Calculated properties

DFT-r2SCAN run on HfAgIn in Cmcm finished: interband ε2 (0.5 eV) = 33, interband ε2 (0.75 eV) = 36, interband ε2 (1 eV) = 28, interband ε2 (1.25 eV) = 27, interband ε2 (1.5 eV) = 24, interband ε2 (2 eV) = 24